Simulation summary

EuSb2O4Cl (P4/mmm); r2SCAN+rVV10; E<sub>form</sub>: -2.06 eV atom⁻¹
monoclinic FeCuK<sub>2</sub>Br<sub>6</sub> (P2<sub>1</sub>/c); r2SCAN+rVV10; E<sub>form</sub>: -1.14 eV atom⁻¹
AgCdI3 (Cc); LDA; E<sub>form</sub>: -0.36 eV atom⁻¹
monoclinic Al<sub>4</sub>W (Cm); r²SCAN; E<sub>form</sub>: -0.15 eV atom⁻¹